Compound	Space group	Method	Atomic volume [A^3/atom]
triclinic Sn8Cd7NbSb8As8	P1, no. 1	r²SCAN+rVV10	31.1
orthorhombic MoNa3O4	Pmn21, no. 31	r²SCAN+U	15.5
inverse perovskite InSc3C	-	r²SCAN+rVV10	18.6
hexagonal Al5O8H	P63mc, no. 186	r²SCAN	8.4